Computed values

Bi<sub>2</sub>S<sub>5</sub> in C2, #5 by r²SCAN => cell volume per atom 28.8 Å^3/atom
SrPbYTaO<sub>6</sub> in P4<sub>2</sub>/n, #86 by r²SCAN => cell volume per atom 14.3 Å^3/atom
NbVF6 in P-1 by r2SCAN+U => cell volume per atom 14.5 Å^3/atom
NiPd<sub>5</sub>P in P4/mmm, #123 by r²SCAN => cell volume per atom 14.6 Å^3/atom